r2SCAN gives monoclinic MgMo₂O₇ (P2₁/c) a net magnetization of 0.0 μB per atom. r2SCAN predicts that orthorhombic Ta₂S (Pbcm) has a formation energy per atom of -0.7 eV/atom. r2SCAN gives orthorhombic Rb₂YPd₅As₂ (Cmcm) a compression modulus of 35 GPa. r2SCAN gives calcite-type GaBO₃ a theoretical density of 4.96 g/cm^3, a formation energy with respect to competing phases of -29 meV per atom and a crystal binding energy relative to isolated atoms of 5.82 eV/atom.